CoIr$_{3}$ (I4/mmm, No. 139), (100)-oriented surface, film thickness 7.5 Å by mBEEF -> electronic DOS in a window of about ±0.2 eV centered on the Fermi energy 1.159 states/eV per atom, electron spin polarization in an energy window around E$_{F}$ -9.70 %, maximum local spin moment 2.078 Bohr magnetons
CuNiPdLa$_{2}$ (P2$_{1}$/m, No. 11) by DFT (PBEsol) -> electronic DOS in a window of about ±0.2 eV centered on the Fermi energy 0.708 states/eV per atom
Zr8Cu (I4/mmm) by vdW-DF3-opt1 -> electronic DOS in a window of about ±0.2 eV centered on the Fermi energy 1.341 states/eV per atom
Ni$_{3}$PtFeMn (P4mm, No. 99), (110)-oriented surface, film thickness 3.7 Å by HSEsol -> electronic DOS in a window of about ±0.2 eV centered on the Fermi energy 0.249 states/eV per atom, electron spin polarization in an energy window around E$_{F}$ -9.12 %, maximum local spin moment 4.201 Bohr magnetons